DFT results

We ran PBEsol on Ir5Co2SiGe3 in P3m1, #156 and found that its mass density is 14.12 g/cm^3, its mean NN distance is 2.434 Å, its lattice parameter a is 4.056 Å, its cell parameter along the c axis is 10.93 Å and its mean radius of the first coordination shell around the iridium site is 2.715 Å. When ZrSn2S6 in R-3, #148 is calculated with r²SCAN+D3(BJ), the mass density is 4.136 g/cm^3, the mean NN distance is 2.568 Å, the lattice parameter a is 6.368 Å, the cell parameter along the c axis is 17.87 Å and the average of the 6 shortest interatomic distances from the Zr site is 2.594 Å. When PtCo3Al4 in P4/mmm, #123 is calculated with r2SCAN, the mass density is 8.276 g/cm^3, the mean NN distance is 2.479 Å, the lattice parameter a is 2.801 Å, the cell parameter along the c axis is 12.27 Å and the average of the 14 shortest interatomic distances from the Pt site is 2.797 Å. We ran r2SCAN on RhFeBi2O8 in Cmmm, #65 and found that its mass density is 7.980 g/cm^3, its mean NN distance is 2.025 Å, its lattice parameter a is 6.638 Å, its b is 6.725 Å, its cell parameter along the c axis is 6.569 Å and its average of the 6 shortest interatomic distances from the Rh site is 2.023 Å. We ran PBEsol on CuHSe in Ama2 and found that its mass density is 5.446 g/cm^3, its mean NN distance is 1.802 Å, its lattice parameter a is 5.228 Å, its b is 6.096 Å, its cell parameter along the c axis is 5.493 Å and its average of the 12 shortest interatomic distances from the Cu site is 2.772 Å. When Zn2SnSiSb4 in I-4 is calculated with r2SCAN, the mass density is 5.376 g/cm^3, the mean NN distance is 2.645 Å, the lattice parameter a is 6.190 Å, the cell parameter along the c axis is 12.33 Å and the average of the 4 shortest interatomic distances from the Sb site is 2.679 Å. When Cs2PdHg2Cl8 in C2/m, #12 is calculated with HSE06, the mass density is 4.093 g/cm^3, the mean NN distance is 2.506 Å, the lattice parameter a is 12.19 Å, the b is 7.211 Å, the cell parameter along the c axis is 10.46 Å and the lattice angle β of the conventional cell is 111.2 deg. When Hf2Zr6ON in Fm-3m, #225 (uniaxially strained by +1% along [110]) is calculated with r2SCAN, the mass density is 8.241 g/cm^3, the mean NN distance is 2.450 Å, the distance from nitrogen to the closest atom in its first coordination shell is 2.248 Å, the maximum distance from N to its first-shell neighbors is 2.267 Å and the average strain perpendicular to the loading direction is -0.257 %. We ran HSE06 on Sn2HfO4 in P42/mbc, #135 and found that its mass density is 6.572 g/cm^3, its mean NN distance is 2.103 Å, its lattice parameter a is 8.782 Å, its cell parameter along the c axis is 6.289 Å and its average of the 6 shortest interatomic distances from the Hf site is 2.092 Å. When Ta6FeSb2 in P-62m, #189 is calculated with r2SCAN, the mass density is 14.27 g/cm^3, the mean NN distance is 2.681 Å, the lattice parameter a is 7.340 Å, the cell parameter along the c axis is 3.453 Å and the mean radius of the first coordination shell around the tantalum site is 2.980 Å. We ran HSE06 on Sc3AlSe3S3 in R3, #146 and found that its mass density is 3.795 g/cm^3, its mean NN distance is 2.540 Å, its lattice parameter a is 6.505 Å, its cell parameter along the c axis is 17.73 Å and its average of the 6 shortest interatomic distances from the Al site is 2.521 Å. When PbIr2S6 in P-31m, #162 is calculated with r2SCAN, the mass density is 6.976 g/cm^3, the mean NN distance is 2.400 Å, the lattice parameter a is 6.305 Å, the cell parameter along the c axis is 5.421 Å and the average of the 6 shortest interatomic distances from the Ir site is 2.348 Å.